Calculated properties

crystal & symmetry & functional & result \\
\hline
Cs$_2$RbCaF$_5$ & Pmm2, #25 & the learned potential PET-MAD, at its own relaxed structure and not DFT's & volume in a learned potential, at its own relaxed structure 22.35 Å³ per atom; formation energy in a learned potential, at its own relaxed structures -3.350 eV per atom; energy above rivals in a learned potential, at its own relaxed structures 23 meV per atom \\
LiMn$_2$AsS & P4/nmm, #129 & r²SCAN & net moment 0.00 μB/atom \\